hexagonal MgP4V6 (P-6m2) was studied in HSE, where its density of states within about 0.4 eV of the Fermi energy equals 0.550 states/eV per atom. Within HSE06+D3(BJ), a 2D form of monoclinic Hf2Se3TaTe3 (Cm) (2 layers) is found to have a density of states within about 0.2 eV of the Fermi energy of 0.292 states/eV per atom.